{"compound": "monoclinic hafnia", "system": "Zr-on-Hf substitution, charge -1, spin 1/2, about C1 symmetry, nucleus: Hf with 7 O at 2.03 to 2.24 Å, 3.34 Å from the atom with the most spin", "method": "HSE06", "remark": "hardly checked against measurements for such a metal; the orbital term is left out, and may be large; the isotropic part lacks core polarization", "¹⁷⁷Hf isotropic hyperfine parameter a_iso [MHz]": -8.16, "b(¹⁷⁷Hf) in A∥ = a + 2b [MHz]": 1.33}